Formula; Symmetry; System; Theory; Remark; Result
lutetium lead niobium oxide LuPb2NbO6; P4/mmm; -; r2SCAN meta-GGA; doubtful; hole effective mass mh* harmonically averaged over directions 0.866 m_e
In6PAs2Sb3; Cm; (100)-plane biaxial strain: +1%; DFT (PBE); -; "near-Fermi-level density of states (DOS, window half-width ≈ 0.4 eV) 0.443 states/eV per atom; strain-induced change in total energy 0.695 meV/atom; average in-plane stress (tensile positive) 0.775 GPa"